Q: What does HSE03 give for a (010)-oriented LaRu2B2 surface [Fddd] (6.8 Å film)?
A: The calculated E_g is 0.0 eV.

Q: What does DFT-r2SCAN give for NiAg2Cu2Ir2 [Cm]?
A: The calculated E_g is 0.0 eV.

Q: What does SCAN+rVV10 give for InGa4AlAs3N3 [P1] (remark: doubtful: the gap is so narrow that the bands may be crossed or inverted)?
A: The calculated E_g is 0.1 eV.

Q: What does DFT-HSE06 give for LiNbO2 [R3m]?
A: The calculated E_g is 2.5 eV.

Task: estimate the DFT-r2SCAN result for a (11-20)-oriented YAuSi surface [P-6m2] (6.4 Å film).
Answer: calculated E_g 0.0 eV

Q: What does DFT-HSE06 give for a (010)-oriented Si2CGe surface [C2/m] (5.3 Å film)?
A: The calculated E_g is 0.0 eV.

Task: estimate the DFT-r2SCAN result for a (100)-oriented CaCu2Al2 surface [P4/nmm] (6.2 Å film).
Answer: calculated E_g 0.0 eV

Q: What does optB88-vdW give for Y6Bi2SbO6 [Fmmm]?
A: The calculated E_g is 0.0 eV.

Task: estimate the SCAN+rVV10 result for Mg2Rh3In [P4/mmm].
Answer: calculated E_g 0.0 eV

Task: estimate the HSE03+SOC result for Au3Cu2 [C2/m].
Answer: calculated E_g 0.0 eV

Q: What does WC give for a (10-10)-oriented La2Pd4InAl surface [P-3m1] (3.9 Å film)?
A: The calculated E_g is 0.0 eV.

Q: What does DFT (LDA) give for Mg2Cd4S2Te3Se [C2]?
A: The calculated E_g is 0.0 eV.

Task: estimate the DFT-HSE06 result for TbIrSi3 [I4mm].
Answer: calculated E_g 0.0 eV

Task: estimate the HISS+SOC result for a (10-10) film of Sc3RhCu2 (about 8 Å thick ({211} on the underlying cubic axes), with Ni for the outermost Cu).
Answer: calculated E_g 0.0 eV

Q: What does EV93 give for KScTi2O6 [C2/c]?
A: The calculated E_g is 3.6 eV.

Q: What does HSE12s give for a (010)-oriented BaCaCdPAs surface [Cmc21] (8.6 Å film)?
A: The calculated E_g is 1.0 eV.